- Ta2NbRh9 (space group P4/mmm, #123): DFT (r2SCAN) calculated E_g (with SOC) 0.00 eV
- Mg3ZrRh4 (space group R-3m): DFT (r2SCAN) bulk elastic modulus 142 GPa
- Sc6NiPd5 (space group Immm, #71): DFT (r2SCAN) ħω_p (intraband, unscreened) 6.15 eV, minimum Drude plasma frequency over polarization directions 5.94 eV, energy of the lowest-lying plasmon 10.97 eV, LSPR quality factor −ε′/ε″ (λ = 633 nm) 0.54, percentage of solar radiation absorbed by an opaque slab 38 %, T_vis of a 10 nm film 52 %
- Na3Y3(BO3)4 (space group P63mc): DFT (r2SCAN) conduction-band effective mass 0.81 m0
- Mn2ZnGe (space group P4/mmm, #123): DFT (r2SCAN) ħω_p (intraband, unscreened) 3.33 eV, minimum Drude plasma frequency over polarization directions 2.97 eV, energy of the lowest-lying plasmon 16.55 eV, percentage of solar radiation absorbed by an opaque slab 46 %, T_vis of a 10 nm film 26 %, hyperbolic window width 0.00 eV
- SnNbF6 (space group C2/m, #12): DFT (r2SCAN) Sn 5s electron count per atom (filled states) 1.9, mean energy of the filled tin 5s states measured from the valence band edge -5.59 eV, Sn 5p electron count per atom (filled states) 0.6, mean energy of the filled tin 5p states measured from the valence band edge -7.69 eV, Nb 4d electron count per atom (filled states) 2.5, mean energy of the filled niobium 4d states measured from the valence band edge -5.67 eV
- Rb2CuCl5 (space group I4mm): r2SCAN+rVV10 avg. Bader charge (Rb) 0.87 e, avg. Bader charge (Cu) 0.99 e, avg. Bader charge (Cl) -0.55 e
- TcBr3Cl (space group Cc): r2SCAN+rVV10 electric field gradient V_zz at Tc 3.73 ×10²¹ V/m², asymmetry parameter of the electric field gradient at Tc 0.39, Tc NQCC (absolute value) 11.6 MHz, highest nuclear quadrupole resonance frequency of technetium 1.92 MHz, electric field gradient V_zz at Cl 16.1 ×10²¹ V/m², asymmetry parameter of the electric field gradient at Cl 0.16